DFT results

formula; space group; case; functional; result
AgCu4Sb; #216; -; r²SCAN; "mean Bader basin volume V_Bader of Cu 12.2 Å3; mean Bader basin volume V_Bader of Ag 16.6 Å3; mean Bader basin volume V_Bader of Sb 20.8 Å3"
Sn3WP6O24; #146; tin-119 Mössbauer spectra; r²SCAN; mean isomer shift δ with respect to CaSnO3 or SnO2 -0.37 mm/s